C1 Li6 Se1 [P-6m2] | PET-MAD-S 1.6 (machine-learned potential) | formation energy per atom -0.3 eV/atom
Mo1 N2 W1 [Pmm2] | SevenNet-0 (machine-learned potential) | formation energy per atom -0.3 eV/atom